Computed values

At the DFT (r2SCAN) level, Ga2CuPt2MnTi2 in #115 shows a density of states at the Fermi energy of 0.47 per eV per atom.